## Ti2CdPb (I4/mmm), neutral Cd interstitial, 32-atom cell
DFT-PBEsol results
density of states within about 0.4 eV of the Fermi level: 0.971 states/eV per atom

## BaZn2P2 (I4/mmm)
DFT-PBEsol results
density of states within about 0.4 eV of the Fermi level: 0.092 states/eV per atom

## Hf₆O (P3̄1c), carbon-on-oxygen substitution (C(O)), substitution level 1/6
r²SCAN+rVV10 results
density of states within about 0.4 eV of the Fermi level: 0.522 states/eV per atom

## Zr3Cu4Si2 (P31m), neutral Si vacancy, 27-atom cell
DFT-PBE results
density of states within about 0.4 eV of the Fermi level: 0.526 states/eV per atom

## CuSe₂ (Pa3̄), sulfur-on-selenium substitution (S(Se)), 6.25% S substitution
PBE+D3(BJ) results
density of states within about 0.4 eV of the Fermi level: 0.578 states/eV per atom

## AsFe₆P₂ (P6̄)
DFT-r2SCAN results
density of states within about 0.4 eV of the Fermi level: 0.717 states/eV per atom
spin polarisation near the Fermi level: -51.39 %
largest spin moment on one atom: 2.507 μB

## Fe₂PdPt₅ (Fmmm)
DFT (LDA) results
density of states within about 0.4 eV of the Fermi level: 1.087 states/eV per atom
spin polarisation near the Fermi level: -8.93 %
largest spin moment on one atom: 3.016 μB

## CoPtSi₂ (Pmc2₁), iron-on-cobalt substitution (Fe(Co)), substitution level 1/8
DFT-r2SCAN results
density of states within about 0.4 eV of the Fermi level: 0.238 states/eV per atom